Calculated properties

HSE06 run on (11-20)-oriented rhombohedral calcium nitride hydride surface (space group R-3m, No. 166), 14.1 Å thick finished: calculated energy gap = 2.00 eV
r²SCAN+SOC run on Ga3AlAs2Sb2 (space group Cm) finished: calculated energy gap = 0.00 eV
HSE06 run on tetragonal C5Hf4V (space group I4/mmm, No. 139) finished: calculated energy gap = 0.00 eV
LDA run on (100)-oriented tetragonal CuNiSi2Y surface (space group I-4m2, No. 119), 5.9 Å thick finished: calculated energy gap = 0.00 eV
HSE12s run on NiCu2Al2, (0001) film, about 10 Å thick (on the ordered crystal's own axes) finished: calculated energy gap = 0.00 eV
HSE06 run on (100)-oriented monoclinic Ga2I3 surface (space group P21/c, No. 14), 12.8 Å thick finished: calculated energy gap = 2.90 eV
HSE06 run on (010)-oriented monoclinic AuSe5Y6 surface (space group C2/m, No. 12), 18.2 Å thick finished: calculated energy gap = 0.00 eV
HSE06+D3(BJ) run on monoclinic HfO16W4Zr (space group C2/m, No. 12) finished: calculated energy gap = 4.98 eV